According to DFT-r2SCAN, the (011) surface of Sc5Sb3 [Pnma] (ending in Sb over Sc) has a surface relaxation Δz of the outer Sb atoms (relative to the slab center, outward positive) of 0.00 angstrom.

At the DFT-r2SCAN level, SnGdO (101) [P4/nmm] (Sn-terminated, with O beneath) shows a surface relaxation Δz of the outer Sn atoms (relative to the slab center, outward positive) of -0.38 angstrom.